* lithium hexafluorosilicate (P4₂/mnm, No. 136): r2SCAN me* 0.68 mₑ
* MgAu2HF11 (P21/c): r2SCAN+rVV10 me* 10.00 mₑ
* Tl₄PuS₄ (C2/m, No. 12): r2SCAN+rVV10 me* 6.30 mₑ
* C3H5CuN4S (P21/c): r2SCAN+rVV10 me* 7.70 mₑ
* C₁₃H₉Cl₂N₅O₂S (P1̄, No. 2): r2SCAN+rVV10 me* 8.80 mₑ
* Ag₄RhF₇ (C2/m, No. 12): r2SCAN me* 0.83 mₑ
* NaZnCrCl6 (P-31c): r2SCAN+U me* 23.00 mₑ
* LiLa2RuO6 (P21/c): r2SCAN me* 3.10 mₑ
* H2O (C2221): r2SCAN+rVV10 me* 0.56 mₑ
* hexagonal FeInO₃: r2SCAN+U me* 2.90 mₑ
* C₂H₃ON₅ (P2₁/m, No. 11): r2SCAN+rVV10 me* 4.20 mₑ
* Sr2InReN4 (P-1): r2SCAN me* 1.60 mₑ
* BaSr₂CaCl₈ (Pmmm, No. 47): r2SCAN+rVV10 me* 0.86 mₑ
* CaSc₂TiO₆ (R3, No. 146): r2SCAN me* 11.00 mₑ
* Na₂NpTaN₄ (P2/m, No. 10): r2SCAN me* 1.50 mₑ
* C₈H₈AgN₃O₃ (P1̄, No. 2): r2SCAN+rVV10 me* 5.00 mₑ
* SmTiO₃Cl (C2/m, No. 12): r2SCAN me* 6.80 mₑ
* Ag4Hg3Sn2Se9 (P1): r2SCAN+rVV10 me* 0.16 mₑ
* C11H18O4 (P-1): r2SCAN+rVV10 me* 8.60 mₑ
* C₁₃H₁₃F₃O₂ (P1̄, No. 2): r2SCAN+rVV10 me* 28.00 mₑ
* TlPbTeI (R3m, No. 160): r2SCAN+rVV10 me* 0.45 mₑ
* Ba3V2S7 (P63): r2SCAN+rVV10 me* 5.50 mₑ
* TlCoF₅ (C2/c, No. 15): r2SCAN+U me* 0.58 mₑ
* CsRbAuI (R3m, No. 160): r2SCAN+rVV10 me* 0.45 mₑ
* La₃CuSnSe₇ (P6₃, No. 173): r2SCAN+rVV10 me* 0.78 mₑ
* CoPa₂MoO₈ (I4̄, No. 82): r2SCAN+U me* 8.40 mₑ
* C6H6N2O (P21/c): r2SCAN+rVV10 me* 8.40 mₑ
* K3Na3SnBr8 (R-3m): r2SCAN+rVV10 me* 0.77 mₑ
* LiUNbO6 (P21/c): r2SCAN me* 1.80 mₑ
* Sr2Fe2OSe2F2 (I4/mmm): r2SCAN me* 21.00 mₑ
* tetragonal SrSnO3 (I4/mcm): r2SCAN me* 0.31 mₑ
* K₃Tl₃MnO₈ (R3̄m, No. 166): r2SCAN me* 0.44 mₑ